First-principles data

monoclinic HfO2, complex formed by an Y substitutional on Hf and a H interstitial, charge -1, spin 1/2, about C1 symmetry, nucleus: Hf with 7 O at 2.04 to 2.26 Å, 5.64 Å from the atom with the most spin by PBEsol on HSE06 geometries (remark: this charge is never the stable one) -> spin-up minus spin-down electron count in the atom's Voronoi cell 0.013 electrons